DFT-r2SCAN run on intermetallic La3CoAg in Pnma finished: mean Bader basin volume (La) = 27.2 Å³, mean Bader basin volume (Co) = 25.5 Å³, mean Bader basin volume (Ag) = 34.5 Å³